Calculated properties

Crystal & Space group & Theory & Field gradient Vzz (Ir) [×10²¹ V/m²] & Field gradient's asymmetry (Ir) & Quadrupole coupling size (Ir) [MHz] & Highest NQR line (Ir) [MHz] & Field gradient Vzz (B) [×10²¹ V/m²] \\
\hline
Y₂NiIrB₂N₂ & P4̄m2 & r2SCAN meta-GGA & 17.9 & 0.00 & 353 & 177 & -1.09 \\